At the PET-OMAD-S (machine-learned potential) level, ZnCd₃SeTe₃ (No. 160) shows a G_H of 14.77 GPa, an isotropic Young's modulus in the Voigt–Reuss–Hill (VRH) scheme of 39.76 GPa, an elastic stiffness coefficient c11 of 63.16 GPa, an elastic stiffness coefficient c12 of 31.47 GPa, an elastic stiffness coefficient c13 of 30.27 GPa and an elastic stiffness coefficient c33 of 78.30 GPa.
At the TASK level, LaGeO₂Br (No. 107) shows an electron effective mass m* of 0.71 m_0.
According to HSE, CdTl₄P₄Se (No. 160) (uniaxial [11̄00] strain of +3.6%, laterally clamped) has a calculated VBM–CBM gap of 0.00 eV.
At the r²SCAN level, BaZrAs2 (P63/mmc) shows a N(E) within ~0.2 eV of E_F of 0.153 states/eV per atom.
According to SevenNet-0 (machine-learned potential), Mg₂ZnCdO₄ (No. 1) (P1 atomic arrangement) has a transverse elastic wave velocity in the polycrystal of 3.213 km/s and a Debye characteristic temperature from elastic data of 484.7 K.
At the mBEEF level, In2Ga3P5 (Imm2) shows a directionally averaged hole effective mass (harmonic mean) of 0.254 m_0.
At the MACE-MPA-0 (machine-learned potential) level, MnCoPt₆ (No. 99) shows a formation energy per atom of -0.21 eV per atom.
At the HSE level, V₂MoSi₂ (No. 127) (using the Ta₂MoSi₂ cell parameters) shows an incompressibility of 123 GPa.